DFT results

Crystal	Space group	System	Theory	Result
SrCu<sub>2</sub>Ge<sub>2</sub>	#139	-	r2SCAN+rVV10	formation energy from the elements -0.4 eV per atom
perovskite GdNiO<sub>3</sub>	#62	-	r2SCAN+U	crystallographic density D<sub>x</sub> 8.08 g/cm³; E<sub>hull</sub> (compound itself excluded from the hull) -23 meV per atom
IrO<sub>3</sub>	#182	-	r²SCAN	bulk modulus K 195 GPa
Ge3SiO8	C2/m	(100) surface	r²SCAN	surface energy σ 1.2 J/m2
CuCd<sub>2</sub>GaS<sub>4</sub>	#8	-	DD-r2SCANH with spin-orbit coupling	theoretical band gap E<sub>g</sub> 1.2 eV
Li<sub>5</sub>Au<sub>5</sub>Sb	#156	(01-14) face	r2SCAN+rVV10	surface energy σ 0.8 J/m2
Na<sub>2</sub>Zn<sub>2</sub>SiS<sub>5</sub>	#4	-	r²SCAN	hydrostatic charge constant (d<sub>h</sub>) 2.1 pC/N; minimum principal strain per unit electric field along the polar axis -8.6 pC/N; maximum shear piezoelectric coefficient 17.5 pC/N; maximum thickness-shear electromechanical coupling coefficient k² 7.8 %; figure of merit for sensing in a substrate-clamped film 7.3 GV/m
RuBi<sub>2</sub>Sb<sub>2</sub>I<sub>2</sub>	#8	-	r2SCAN with spin-orbit coupling	VBM spin splitting (r2SCAN) 99 meV; spin splitting at the bottom of the conduction band with the r2SCAN meta-GGA 11 meV; r2SCAN k-linear spin-splitting coefficient at the CBM 0.27 eV Å; proportion of Rashba-type spin texture at the CB edge calculated with r²SCAN 96 %; proportion of conduction band edge spin polarization along one axis, r2SCAN meta-GGA 70 %